{"formula": "RaPo", "sg": "Fm-3m", "case": "temperature: 300, mass of: Ra, mass: 90.0", "xc": "Boltzmann equation in r2SCAN+rVV10, with Ra's mass set to 90", "relative coherence contribution to the lattice thermal conductivity at 300 K (BTE, r2SCAN, one element's mass changed) [%]": 1.00, "relative weight of four-phonon processes in the scattering of heat-conducting phonons at 300 K after changing the mass of one atomic species (r2SCAN Boltzmann transport) [%]": 14.0, "Λ_50 at 300 K (phonon BTE, r2SCAN, mass of one element changed) [nm]": 30.9, "lattice thermal conductivity along the a axis at 300 K from the Boltzmann transport equation in r2SCAN with the atomic mass of one element changed [W/(m K)]": 5.18, "b-direction κ_ph at 300 K from the Peierls–Boltzmann equation at the r²SCAN level, with one element assigned a different atomic mass [W/(m K)]": 5.18, "κ_L along c at 300 K (r2SCAN BTE, mass of one atomic species changed) [W/(m K)]": 5.18}
{"formula": "GeInO₆Ta", "sg": "P4₂nm", "case": "temperature: 300, mass of: Ge, mass: 118.7", "xc": "Boltzmann equation in r2SCAN, with Ge's mass set to 118.7", "relative coherence contribution to the lattice thermal conductivity at 300 K (BTE, r2SCAN, one element's mass changed) [%]": 3.96, "relative weight of four-phonon processes in the scattering of heat-conducting phonons at 300 K after changing the mass of one atomic species (r2SCAN Boltzmann transport) [%]": 3.5, "Λ_50 at 300 K (phonon BTE, r2SCAN, mass of one element changed) [nm]": 53.6, "lattice thermal conductivity along the a axis at 300 K from the Boltzmann transport equation in r2SCAN with the atomic mass of one element changed [W/(m K)]": 14.47, "b-direction κ_ph at 300 K from the Peierls–Boltzmann equation at the r²SCAN level, with one element assigned a different atomic mass [W/(m K)]": 14.47, "κ_L along c at 300 K (r2SCAN BTE, mass of one atomic species changed) [W/(m K)]": 14.34}
{"formula": "mercury cadmium zinc selenide (Hg₂CdZnSe₄)", "sg": "P4̄2m", "case": "temperature: 300, mass of: Se, mass: 32.1", "xc": "Boltzmann equation in r2SCAN+rVV10, with Se's mass set to 32.1", "relative coherence contribution to the lattice thermal conductivity at 300 K (BTE, r2SCAN, one element's mass changed) [%]": 14.34, "relative weight of four-phonon processes in the scattering of heat-conducting phonons at 300 K after changing the mass of one atomic species (r2SCAN Boltzmann transport) [%]": 41.2, "Λ_50 at 300 K (phonon BTE, r2SCAN, mass of one element changed) [nm]": 5.8, "lattice thermal conductivity along the a axis at 300 K from the Boltzmann transport equation in r2SCAN with the atomic mass of one element changed [W/(m K)]": 0.93, "b-direction κ_ph at 300 K from the Peierls–Boltzmann equation at the r²SCAN level, with one element assigned a different atomic mass [W/(m K)]": 0.93, "κ_L along c at 300 K (r2SCAN BTE, mass of one atomic species changed) [W/(m K)]": 0.57}
{"formula": "calcium silicide (Ca₂Si)", "sg": "Fm3̄m", "case": "temperature: 300, mass of: Si, mass: 300.0", "xc": "Boltzmann equation in r2SCAN, with Si's mass set to 300", "relative coherence contribution to the lattice thermal conductivity at 300 K (BTE, r2SCAN, one element's mass changed) [%]": 4.74, "relative weight of four-phonon processes in the scattering of heat-conducting phonons at 300 K after changing the mass of one atomic species (r2SCAN Boltzmann transport) [%]": 3.8, "Λ_50 at 300 K (phonon BTE, r2SCAN, mass of one element changed) [nm]": 12.1, "lattice thermal conductivity along the a axis at 300 K from the Boltzmann transport equation in r2SCAN with the atomic mass of one element changed [W/(m K)]": 4.18, "b-direction κ_ph at 300 K from the Peierls–Boltzmann equation at the r²SCAN level, with one element assigned a different atomic mass [W/(m K)]": 4.18, "κ_L along c at 300 K (r2SCAN BTE, mass of one atomic species changed) [W/(m K)]": 4.18}
{"formula": "cesium cadmium telluride (Cs₂Cd₃Te₄)", "sg": "Ibam", "case": "temperature: 300, mass of: Cs, mass: 39.0", "xc": "Boltzmann equation in r2SCAN+rVV10, with Cs's mass set to 39", "relative coherence contribution to the lattice thermal conductivity at 300 K (BTE, r2SCAN, one element's mass changed) [%]": 17.00, "relative weight of four-phonon processes in the scattering of heat-conducting phonons at 300 K after changing the mass of one atomic species (r2SCAN Boltzmann transport) [%]": 11.0, "Λ_50 at 300 K (phonon BTE, r2SCAN, mass of one element changed) [nm]": 17.3, "lattice thermal conductivity along the a axis at 300 K from the Boltzmann transport equation in r2SCAN with the atomic mass of one element changed [W/(m K)]": 0.66, "b-direction κ_ph at 300 K from the Peierls–Boltzmann equation at the r²SCAN level, with one element assigned a different atomic mass [W/(m K)]": 0.72, "κ_L along c at 300 K (r2SCAN BTE, mass of one atomic species changed) [W/(m K)]": 0.48}
{"formula": "Be₂N₃P", "sg": "Imm2", "case": "temperature: 300, mass of: P, mass: 75.0", "xc": "Boltzmann equation in r2SCAN, with P's mass set to 75", "relative coherence contribution to the lattice thermal conductivity at 300 K (BTE, r2SCAN, one element's mass changed) [%]": 0.20, "relative weight of four-phonon processes in the scattering of heat-conducting phonons at 300 K after changing the mass of one atomic species (r2SCAN Boltzmann transport) [%]": 1.6, "Λ_50 at 300 K (phonon BTE, r2SCAN, mass of one element changed) [nm]": 201.3, "lattice thermal conductivity along the a axis at 300 K from the Boltzmann transport equation in r2SCAN with the atomic mass of one element changed [W/(m K)]": 241.71, "b-direction κ_ph at 300 K from the Peierls–Boltzmann equation at the r²SCAN level, with one element assigned a different atomic mass [W/(m K)]": 116.41, "κ_L along c at 300 K (r2SCAN BTE, mass of one atomic species changed) [W/(m K)]": 100.60}
{"formula": "platinum tin oxide (PtSn₂O₆)", "sg": "P4₂/mnm", "case": "temperature: 300, mass of: Pt, mass: 72.6", "xc": "Boltzmann equation in r2SCAN, with Pt's mass set to 72.6", "relative coherence contribution to the lattice thermal conductivity at 300 K (BTE, r2SCAN, one element's mass changed) [%]": 0.99, "relative weight of four-phonon processes in the scattering of heat-conducting phonons at 300 K after changing the mass of one atomic species (r2SCAN Boltzmann transport) [%]": 5.6, "Λ_50 at 300 K (phonon BTE, r2SCAN, mass of one element changed) [nm]": 104.7, "lattice thermal conductivity along the a axis at 300 K from the Boltzmann transport equation in r2SCAN with the atomic mass of one element changed [W/(m K)]": 28.36, "b-direction κ_ph at 300 K from the Peierls–Boltzmann equation at the r²SCAN level, with one element assigned a different atomic mass [W/(m K)]": 28.36, "κ_L along c at 300 K (r2SCAN BTE, mass of one atomic species changed) [W/(m K)]": 35.95}
{"formula": "zinc beryllium selenide (ZnBeSe₂)", "sg": "I4̄2d", "case": "temperature: 300, mass of: Be, mass: 65.4", "xc": "Boltzmann equation in r2SCAN+rVV10, with Be's mass set to 65.4", "relative coherence contribution to the lattice thermal conductivity at 300 K (BTE, r2SCAN, one element's mass changed) [%]": 1.32, "relative weight of four-phonon processes in the scattering of heat-conducting phonons at 300 K after changing the mass of one atomic species (r2SCAN Boltzmann transport) [%]": 10.2, "Λ_50 at 300 K (phonon BTE, r2SCAN, mass of one element changed) [nm]": 127.0, "lattice thermal conductivity along the a axis at 300 K from the Boltzmann transport equation in r2SCAN with the atomic mass of one element changed [W/(m K)]": 19.36, "b-direction κ_ph at 300 K from the Peierls–Boltzmann equation at the r²SCAN level, with one element assigned a different atomic mass [W/(m K)]": 19.36, "κ_L along c at 300 K (r2SCAN BTE, mass of one atomic species changed) [W/(m K)]": 17.96}
{"formula": "B₂Ba₂LiNaS₆", "sg": "P2₁/c", "case": "temperature: 300, mass of: Na, mass: 108.0", "xc": "Boltzmann equation in r2SCAN, with Na's mass set to 108", "relative coherence contribution to the lattice thermal conductivity at 300 K (BTE, r2SCAN, one element's mass changed) [%]": 33.85, "relative weight of four-phonon processes in the scattering of heat-conducting phonons at 300 K after changing the mass of one atomic species (r2SCAN Boltzmann transport) [%]": 20.8, "Λ_50 at 300 K (phonon BTE, r2SCAN, mass of one element changed) [nm]": 24.7, "lattice thermal conductivity along the a axis at 300 K from the Boltzmann transport equation in r2SCAN with the atomic mass of one element changed [W/(m K)]": 0.49, "b-direction κ_ph at 300 K from the Peierls–Boltzmann equation at the r²SCAN level, with one element assigned a different atomic mass [W/(m K)]": 0.66, "κ_L along c at 300 K (r2SCAN BTE, mass of one atomic species changed) [W/(m K)]": 0.57}
{"formula": "La2O2Te", "sg": "I4/mmm", "case": "temperature: 300, mass of: O, mass: 32.0", "xc": "Boltzmann equation in r2SCAN, with O's mass set to 32", "relative coherence contribution to the lattice thermal conductivity at 300 K (BTE, r2SCAN, one element's mass changed) [%]": 1.34, "relative weight of four-phonon processes in the scattering of heat-conducting phonons at 300 K after changing the mass of one atomic species (r2SCAN Boltzmann transport) [%]": 12.9, "Λ_50 at 300 K (phonon BTE, r2SCAN, mass of one element changed) [nm]": 21.1, "lattice thermal conductivity along the a axis at 300 K from the Boltzmann transport equation in r2SCAN with the atomic mass of one element changed [W/(m K)]": 9.19, "b-direction κ_ph at 300 K from the Peierls–Boltzmann equation at the r²SCAN level, with one element assigned a different atomic mass [W/(m K)]": 9.19, "κ_L along c at 300 K (r2SCAN BTE, mass of one atomic species changed) [W/(m K)]": 3.52}
{"formula": "ZnSiSb2", "sg": "I-42d", "case": "temperature: 300, mass of: Si, mass: 118.7", "xc": "Boltzmann equation in r2SCAN, with Si's mass set to 118.7", "relative coherence contribution to the lattice thermal conductivity at 300 K (BTE, r2SCAN, one element's mass changed) [%]": 1.00, "relative weight of four-phonon processes in the scattering of heat-conducting phonons at 300 K after changing the mass of one atomic species (r2SCAN Boltzmann transport) [%]": 11.6, "Λ_50 at 300 K (phonon BTE, r2SCAN, mass of one element changed) [nm]": 201.1, "lattice thermal conductivity along the a axis at 300 K from the Boltzmann transport equation in r2SCAN with the atomic mass of one element changed [W/(m K)]": 17.11, "b-direction κ_ph at 300 K from the Peierls–Boltzmann equation at the r²SCAN level, with one element assigned a different atomic mass [W/(m K)]": 17.11, "κ_L along c at 300 K (r2SCAN BTE, mass of one atomic species changed) [W/(m K)]": 17.83}
{"formula": "AsGeP", "sg": "Pbam", "case": "temperature: 300, mass of: P, mass: 74.9", "xc": "Boltzmann equation in r2SCAN+rVV10, with P's mass set to 74.9", "remark": "relaxed again to a volume 9% smaller than its try's", "relative coherence contribution to the lattice thermal conductivity at 300 K (BTE, r2SCAN, one element's mass changed) [%]": 0.45, "relative weight of four-phonon processes in the scattering of heat-conducting phonons at 300 K after changing the mass of one atomic species (r2SCAN Boltzmann transport) [%]": 7.2, "Λ_50 at 300 K (phonon BTE, r2SCAN, mass of one element changed) [nm]": 73.0, "lattice thermal conductivity along the a axis at 300 K from the Boltzmann transport equation in r2SCAN with the atomic mass of one element changed [W/(m K)]": 4.69, "b-direction κ_ph at 300 K from the Peierls–Boltzmann equation at the r²SCAN level, with one element assigned a different atomic mass [W/(m K)]": 1.71, "κ_L along c at 300 K (r2SCAN BTE, mass of one atomic species changed) [W/(m K)]": 35.44}
{"formula": "benitoite-type BaO₉Si₄", "case": "temperature: 300, mass of: Ba, mass: 300.0", "xc": "Boltzmann equation in r2SCAN, with Ba's mass set to 300", "relative coherence contribution to the lattice thermal conductivity at 300 K (BTE, r2SCAN, one element's mass changed) [%]": 11.87, "relative weight of four-phonon processes in the scattering of heat-conducting phonons at 300 K after changing the mass of one atomic species (r2SCAN Boltzmann transport) [%]": 9.7, "Λ_50 at 300 K (phonon BTE, r2SCAN, mass of one element changed) [nm]": 7.6, "lattice thermal conductivity along the a axis at 300 K from the Boltzmann transport equation in r2SCAN with the atomic mass of one element changed [W/(m K)]": 3.19, "b-direction κ_ph at 300 K from the Peierls–Boltzmann equation at the r²SCAN level, with one element assigned a different atomic mass [W/(m K)]": 3.19, "κ_L along c at 300 K (r2SCAN BTE, mass of one atomic species changed) [W/(m K)]": 8.41}
{"formula": "phenacite (Be₂O₄Si)", "case": "temperature: 300, mass of: Be, mass: 28.0", "xc": "Boltzmann equation in r2SCAN, with Be's mass set to 28", "relative coherence contribution to the lattice thermal conductivity at 300 K (BTE, r2SCAN, one element's mass changed) [%]": 3.04, "relative weight of four-phonon processes in the scattering of heat-conducting phonons at 300 K after changing the mass of one atomic species (r2SCAN Boltzmann transport) [%]": 2.7, "Λ_50 at 300 K (phonon BTE, r2SCAN, mass of one element changed) [nm]": 140.9, "lattice thermal conductivity along the a axis at 300 K from the Boltzmann transport equation in r2SCAN with the atomic mass of one element changed [W/(m K)]": 36.72, "b-direction κ_ph at 300 K from the Peierls–Boltzmann equation at the r²SCAN level, with one element assigned a different atomic mass [W/(m K)]": 36.72, "κ_L along c at 300 K (r2SCAN BTE, mass of one atomic species changed) [W/(m K)]": 64.79}
{"formula": "barium aluminum niobium oxide (Ba₂AlNbO₆)", "sg": "Fm3̄m", "case": "temperature: 300, mass of: Ba, mass: 87.6", "xc": "Boltzmann equation in r2SCAN, with Ba's mass set to 87.6", "relative coherence contribution to the lattice thermal conductivity at 300 K (BTE, r2SCAN, one element's mass changed) [%]": 5.88, "relative weight of four-phonon processes in the scattering of heat-conducting phonons at 300 K after changing the mass of one atomic species (r2SCAN Boltzmann transport) [%]": 4.7, "Λ_50 at 300 K (phonon BTE, r2SCAN, mass of one element changed) [nm]": 34.0, "lattice thermal conductivity along the a axis at 300 K from the Boltzmann transport equation in r2SCAN with the atomic mass of one element changed [W/(m K)]": 9.00, "b-direction κ_ph at 300 K from the Peierls–Boltzmann equation at the r²SCAN level, with one element assigned a different atomic mass [W/(m K)]": 9.00, "κ_L along c at 300 K (r2SCAN BTE, mass of one atomic species changed) [W/(m K)]": 9.00}
{"formula": "lithium yttrium magnesium arsenide (LiY₃MgAs₄)", "sg": "R3m", "case": "temperature: 300, mass of: Y, mass: 45.0", "xc": "Boltzmann equation in r2SCAN+rVV10, with Y's mass set to 45", "relative coherence contribution to the lattice thermal conductivity at 300 K (BTE, r2SCAN, one element's mass changed) [%]": 1.45, "relative weight of four-phonon processes in the scattering of heat-conducting phonons at 300 K after changing the mass of one atomic species (r2SCAN Boltzmann transport) [%]": 6.8, "Λ_50 at 300 K (phonon BTE, r2SCAN, mass of one element changed) [nm]": 40.9, "lattice thermal conductivity along the a axis at 300 K from the Boltzmann transport equation in r2SCAN with the atomic mass of one element changed [W/(m K)]": 12.59, "b-direction κ_ph at 300 K from the Peierls–Boltzmann equation at the r²SCAN level, with one element assigned a different atomic mass [W/(m K)]": 12.59, "κ_L along c at 300 K (r2SCAN BTE, mass of one atomic species changed) [W/(m K)]": 9.88}
{"formula": "chalcopyrite ZnSiAs2", "sg": "I-42d", "case": "temperature: 300, mass of: Si, mass: 65.4", "xc": "Boltzmann equation in r2SCAN+rVV10, with Si's mass set to 65.4", "relative coherence contribution to the lattice thermal conductivity at 300 K (BTE, r2SCAN, one element's mass changed) [%]": 0.88, "relative weight of four-phonon processes in the scattering of heat-conducting phonons at 300 K after changing the mass of one atomic species (r2SCAN Boltzmann transport) [%]": 8.4, "Λ_50 at 300 K (phonon BTE, r2SCAN, mass of one element changed) [nm]": 286.3, "lattice thermal conductivity along the a axis at 300 K from the Boltzmann transport equation in r2SCAN with the atomic mass of one element changed [W/(m K)]": 23.03, "b-direction κ_ph at 300 K from the Peierls–Boltzmann equation at the r²SCAN level, with one element assigned a different atomic mass [W/(m K)]": 23.03, "κ_L along c at 300 K (r2SCAN BTE, mass of one atomic species changed) [W/(m K)]": 22.48}
{"formula": "samarium sulfide (SmS₂)", "sg": "C2/m", "case": "temperature: 300, mass of: S, mass: 133.0", "xc": "Boltzmann equation in r2SCAN, with S's mass set to 133", "relative coherence contribution to the lattice thermal conductivity at 300 K (BTE, r2SCAN, one element's mass changed) [%]": 1.77, "relative weight of four-phonon processes in the scattering of heat-conducting phonons at 300 K after changing the mass of one atomic species (r2SCAN Boltzmann transport) [%]": 4.6, "Λ_50 at 300 K (phonon BTE, r2SCAN, mass of one element changed) [nm]": 24.3, "lattice thermal conductivity along the a axis at 300 K from the Boltzmann transport equation in r2SCAN with the atomic mass of one element changed [W/(m K)]": 5.26, "b-direction κ_ph at 300 K from the Peierls–Boltzmann equation at the r²SCAN level, with one element assigned a different atomic mass [W/(m K)]": 4.19, "κ_L along c at 300 K (r2SCAN BTE, mass of one atomic species changed) [W/(m K)]": 5.24}
{"formula": "CuBe2AlS4", "sg": "I-4", "case": "temperature: 300, grain: 20, mass of: Cu, mass: 6.9", "xc": "Boltzmann equation in r2SCAN, with Cu's mass set to 6.9", "relative coherence contribution to the lattice thermal conductivity at 300 K (BTE, r2SCAN, one element's mass changed) [%]": 0.16, "relative weight of four-phonon processes in the scattering of heat-conducting phonons at 300 K after changing the mass of one atomic species (r2SCAN Boltzmann transport) [%]": 6.9, "Λ_50 at 300 K (phonon BTE, r2SCAN, mass of one element changed) [nm]": 207.3, "lattice thermal conductivity along the a axis at 300 K from the Boltzmann transport equation in r2SCAN with the atomic mass of one element changed [W/(m K)]": 55.68, "b-direction κ_ph at 300 K from the Peierls–Boltzmann equation at the r²SCAN level, with one element assigned a different atomic mass [W/(m K)]": 55.68, "κ_L along c at 300 K (r2SCAN BTE, mass of one atomic species changed) [W/(m K)]": 52.25}
{"formula": "SSeW", "sg": "P3̄m1", "case": "temperature: 300, mass of: S, mass: 79.0", "xc": "Boltzmann equation in r2SCAN+rVV10, with S's mass set to 79", "relative coherence contribution to the lattice thermal conductivity at 300 K (BTE, r2SCAN, one element's mass changed) [%]": 0.00, "relative weight of four-phonon processes in the scattering of heat-conducting phonons at 300 K after changing the mass of one atomic species (r2SCAN Boltzmann transport) [%]": 2.0, "Λ_50 at 300 K (phonon BTE, r2SCAN, mass of one element changed) [nm]": 133.2, "lattice thermal conductivity along the a axis at 300 K from the Boltzmann transport equation in r2SCAN with the atomic mass of one element changed [W/(m K)]": 60.86, "b-direction κ_ph at 300 K from the Peierls–Boltzmann equation at the r²SCAN level, with one element assigned a different atomic mass [W/(m K)]": 60.86, "κ_L along c at 300 K (r2SCAN BTE, mass of one atomic species changed) [W/(m K)]": 1.45}
{"formula": "2H-S₂W", "sg": "P6₃/mmc", "case": "temperature: 300, mass of: S, mass: 127.6", "xc": "Boltzmann equation in r2SCAN+rVV10, with S's mass set to 127.6", "relative coherence contribution to the lattice thermal conductivity at 300 K (BTE, r2SCAN, one element's mass changed) [%]": 0.07, "relative weight of four-phonon processes in the scattering of heat-conducting phonons at 300 K after changing the mass of one atomic species (r2SCAN Boltzmann transport) [%]": 2.6, "Λ_50 at 300 K (phonon BTE, r2SCAN, mass of one element changed) [nm]": 151.9, "lattice thermal conductivity along the a axis at 300 K from the Boltzmann transport equation in r2SCAN with the atomic mass of one element changed [W/(m K)]": 62.62, "b-direction κ_ph at 300 K from the Peierls–Boltzmann equation at the r²SCAN level, with one element assigned a different atomic mass [W/(m K)]": 62.62, "κ_L along c at 300 K (r2SCAN BTE, mass of one atomic species changed) [W/(m K)]": 2.97}
{"formula": "trirutile Bi₂MgO₆", "case": "temperature: 300, grain: 50, mass of: Mg, mass: 65.4", "xc": "Boltzmann equation in r2SCAN, with Mg's mass set to 65.4", "relative coherence contribution to the lattice thermal conductivity at 300 K (BTE, r2SCAN, one element's mass changed) [%]": 2.31, "relative weight of four-phonon processes in the scattering of heat-conducting phonons at 300 K after changing the mass of one atomic species (r2SCAN Boltzmann transport) [%]": 5.4, "Λ_50 at 300 K (phonon BTE, r2SCAN, mass of one element changed) [nm]": 59.3, "lattice thermal conductivity along the a axis at 300 K from the Boltzmann transport equation in r2SCAN with the atomic mass of one element changed [W/(m K)]": 12.35, "b-direction κ_ph at 300 K from the Peierls–Boltzmann equation at the r²SCAN level, with one element assigned a different atomic mass [W/(m K)]": 12.35, "κ_L along c at 300 K (r2SCAN BTE, mass of one atomic species changed) [W/(m K)]": 12.46}
{"formula": "BeGa2GeN4", "sg": "I-42m", "case": "temperature: 300, mass of: Be, mass: 65.4", "xc": "Boltzmann equation in r2SCAN+rVV10, with Be's mass set to 65.4", "relative coherence contribution to the lattice thermal conductivity at 300 K (BTE, r2SCAN, one element's mass changed) [%]": 0.23, "relative weight of four-phonon processes in the scattering of heat-conducting phonons at 300 K after changing the mass of one atomic species (r2SCAN Boltzmann transport) [%]": 3.4, "Λ_50 at 300 K (phonon BTE, r2SCAN, mass of one element changed) [nm]": 130.2, "lattice thermal conductivity along the a axis at 300 K from the Boltzmann transport equation in r2SCAN with the atomic mass of one element changed [W/(m K)]": 63.07, "b-direction κ_ph at 300 K from the Peierls–Boltzmann equation at the r²SCAN level, with one element assigned a different atomic mass [W/(m K)]": 63.07, "κ_L along c at 300 K (r2SCAN BTE, mass of one atomic species changed) [W/(m K)]": 65.05}
{"formula": "In₃Li₃Ni₄SnZr₄", "sg": "R3m", "case": "temperature: 300, mass of: Zr, mass: 178.5", "xc": "Boltzmann equation in r2SCAN, with Zr's mass set to 178.5", "relative coherence contribution to the lattice thermal conductivity at 300 K (BTE, r2SCAN, one element's mass changed) [%]": 1.98, "relative weight of four-phonon processes in the scattering of heat-conducting phonons at 300 K after changing the mass of one atomic species (r2SCAN Boltzmann transport) [%]": 4.6, "Λ_50 at 300 K (phonon BTE, r2SCAN, mass of one element changed) [nm]": 56.8, "lattice thermal conductivity along the a axis at 300 K from the Boltzmann transport equation in r2SCAN with the atomic mass of one element changed [W/(m K)]": 7.44, "b-direction κ_ph at 300 K from the Peierls–Boltzmann equation at the r²SCAN level, with one element assigned a different atomic mass [W/(m K)]": 7.44, "κ_L along c at 300 K (r2SCAN BTE, mass of one atomic species changed) [W/(m K)]": 7.90}